Simulation summary

- Pd2AgSn2 (space group P3m1, No. 156): DFT (PBEsol) E_form -0.4 eV atom⁻¹
- HfSn2Se6 (space group C2/m, No. 12), ultrathin sheet, 2-layer-thick film: HSE06@PBE calculated band gap E_g 0.9 eV
- Sn3MgO4 (space group Amm2, No. 38), ultrathin sheet, 2-layer-thick film: vdW-DF (remark: doubtful) E_vac − E_VBM 4.2 eV
- zircon (ZrSiO4), (110) surface plane, t_film = 4.7 Å: RPBE (remark: doubtful: it includes the strain energy of another functional's geometry) γ_surf 1.0 J/m²